{"formula": "CoTiTeO6", "sg": "P-31c, no. 163", "xc": "HSE06 hybrid DFT", "electronic permittivity": 4.45, "refractive index": 2.11, "birefringence": 0.279, "reflectance below the gap": 0.127, "electronic polarisability [Å³ per formula unit]": 12.8}